Calculated properties

[HISS] cubic MnGa4 in Im-3m, [110], [001] shear strain component = +3% (remark: not the ground state; doubtful): strain energy Es = 2.084 meV atom⁻¹, shearing stress = 1.157 GPa
[PBEsol+SOC] Hg2Sn2STe3 in Pmmm: density of states within about 0.2 eV of the Fermi energy = 0.383 states/eV per atom
[PBEsol] trigonal Ni5Bi3In4 in P3m1: density of states within about 0.4 eV of the Fermi energy = 0.657 states/eV per atom
[PBEsol] SnGeO4 in Cmmm, -1.2% biaxial strain in the (100) plane: theoretical band gap Eg = 1.16 eV